First-principles data

Crystal	System	Method	Remark	Absolute IR intensity A per cell (E-field perpendicular to the surface) [km/mol]
a-SiO₂ with 4.1 surface OH sites per nm²	band of the bend of OH bonded to Si (one mode per cell) at the reacting site after the step O-H* + O-SiMe2(NMe2)* → (O)2SiMe2* + HNMe2 (earlier: SiMe2(NMe2)2 binds at O-H and loses NMe2 as HNMe2), 1.5 nm² supercell	rev-vdW-DF2	not checked against measurements; one small patch, and a learned potential made the glass; the product may have lower forms	46